Zr2Pd4ZnAl intermetallic [#164] by DFT (r2SCAN) => mean atoms-in-molecules (AIM) charge on Zr 1.77 e, mean atoms-in-molecules (AIM) charge on Pd -1.35 e, mean atoms-in-molecules (AIM) charge on Zn 0.24 e, mean atoms-in-molecules (AIM) charge on Al 1.61 e
Zr6AgBi [Fmmm] by DFT (r2SCAN) => mean atoms-in-molecules (AIM) charge on Zr 0.41 e, mean atoms-in-molecules (AIM) charge on Ag -1.16 e, mean atoms-in-molecules (AIM) charge on Bi -1.32 e
CrSb2Se6Tl3 [#12] by r2SCAN+rVV10 => mean atoms-in-molecules (AIM) charge on Tl 0.53 e, mean atoms-in-molecules (AIM) charge on Cr 1.27 e, mean atoms-in-molecules (AIM) charge on Sb 1.03 e, mean atoms-in-molecules (AIM) charge on Se -0.82 e
AsN2PTi4 [#187] by DFT (r2SCAN) => mean atoms-in-molecules (AIM) charge on Ti 1.60 e, mean atoms-in-molecules (AIM) charge on As -1.24 e, mean atoms-in-molecules (AIM) charge on P -1.39 e, mean atoms-in-molecules (AIM) charge on N -1.88 e
potassium zinc nickel fluoride (K2ZnNiF6) [#225] by r2SCAN+U => mean atoms-in-molecules (AIM) charge on K 0.90 e, mean atoms-in-molecules (AIM) charge on Zn 1.52 e, mean atoms-in-molecules (AIM) charge on Ni 1.49 e, mean atoms-in-molecules (AIM) charge on F -0.80 e
Ba2RhAuZn6 intermetallic [#225] by DFT (r2SCAN) => mean atoms-in-molecules (AIM) charge on Ba 1.25 e, mean atoms-in-molecules (AIM) charge on Rh -1.09 e, mean atoms-in-molecules (AIM) charge on Au -1.32 e, mean atoms-in-molecules (AIM) charge on Zn -0.01 e
MnIr3 [Pmmn] by DFT (r2SCAN) => mean atoms-in-molecules (AIM) charge on Mn 0.98 e, mean atoms-in-molecules (AIM) charge on Ir -0.33 e
C19H18N2O [Cc] by r2SCAN+rVV10 => mean atoms-in-molecules (AIM) charge on C 0.10 e, mean atoms-in-molecules (AIM) charge on H 0.10 e, mean atoms-in-molecules (AIM) charge on O -1.24 e, mean atoms-in-molecules (AIM) charge on N -1.28 e